Compound; Symmetry; Theory; Result
Li2HgSnS3Te; Cm, monoclinic; PBEsol; "volumetric mass density 4.745 g/cm^3; average nearest-neighbor distance ⟨dNN⟩ 2.463 Å; lattice parameter along the a axis 8.346 Å; unit-cell edge length b 8.111 Å; length of lattice vector c 7.075 Å; ∠(a, c) of the conventional cell 125.5 °"
AuClF; C2/c, monoclinic; rVV10; "volumetric mass density 6.876 g/cm^3; average nearest-neighbor distance ⟨dNN⟩ 2.238 Å; mean F–neighbor distance (2 nearest neighbors) 2.133 Å; mean Cl–neighbor distance (2 nearest neighbors) 2.447 Å"
Pd4Hg3; Immm; r2SCAN; "volumetric mass density 14.23 g/cm^3; average nearest-neighbor distance ⟨dNN⟩ 2.814 Å; lattice parameter along the a axis 3.051 Å; unit-cell edge length b 3.706 Å; length of lattice vector c 21.21 Å; mean Hg–neighbor distance (12 nearest neighbors) 2.912 Å"
Li8SO3; Pm-3m; PBEsol; "volumetric mass density 1.927 g/cm^3; average nearest-neighbor distance ⟨dNN⟩ 2.092 Å; lattice parameter along the a axis 4.888 Å; mean S–neighbor distance (8 nearest neighbors) 2.240 Å; mean O–neighbor distance (8 nearest neighbors) 2.079 Å"
Ta2W4Ga5B3; C2, monoclinic; r2SCAN; "volumetric mass density 12.63 g/cm^3; average nearest-neighbor distance ⟨dNN⟩ 2.184 Å; lattice parameter along the a axis 5.219 Å; length of lattice vector c 4.815 Å; ∠(a, c) of the conventional cell 90.83 °; mean B–neighbor distance (2 nearest neighbors) 2.015 Å"
GeN3Br; P2_1/m, monoclinic; PBEsol; "volumetric mass density 3.629 g/cm^3; average nearest-neighbor distance ⟨dNN⟩ 1.663 Å; lattice parameter along the a axis 6.233 Å; unit-cell edge length b 3.682 Å; length of lattice vector c 7.768 Å; ∠(a, c) of the conventional cell 92.66 °"
V5SeS3; Cm, monoclinic; r2SCAN; "volumetric mass density 5.482 g/cm^3; average nearest-neighbor distance ⟨dNN⟩ 2.363 Å; lattice parameter along the a axis 12.68 Å; unit-cell edge length b 3.205 Å; length of lattice vector c 8.902 Å; ∠(a, c) of the conventional cell 133.9 °"
Hg2ZnCd7S4Se6; Cm, monoclinic; r2SCAN; "volumetric mass density 5.711 g/cm^3; average nearest-neighbor distance ⟨dNN⟩ 2.557 Å; lattice parameter along the a axis 34.69 Å; unit-cell edge length b 4.241 Å; length of lattice vector c 7.353 Å; ∠(a, c) of the conventional cell 94.03 °"